Calculated properties

C(001)-(2×1):H, neutral Ge atom on C's site, 1.01 nm² slab cell; RPBE//r²SCAN+rVV10 (remark: r2SCAN+rVV10 missed its lab check); segregation energy from the ninth to the sixth atomic layer, negative if favourable -0.04 eV
clean strained Si(001)-(2×1), ε∥ = +3.0%, neutral Sn atom on Si's site, 2.51 nm² slab cell; HSE06-D3(BJ)//r²SCAN+rVV10 (remark: r2SCAN+rVV10 missed its lab check); segregation energy from the ninth to the sixth atomic layer, negative if favourable -0.02 eV
H-terminated Si(001)-(2×1) under +1.5% biaxial strain, neutral Bi atom on Si's site, 2.44 nm² slab cell; HSE06-D3(BJ)//r²SCAN+rVV10 (remark: r2SCAN+rVV10 missed its lab check; its electronic state is in doubt); segregation energy from the ninth to the sixth atomic layer, negative if favourable -0.02 eV; segregation energy from the ninth atomic layer to the top atomic layer, with that site's H released to the gas as ½ H2, negative if favourable -1.50 eV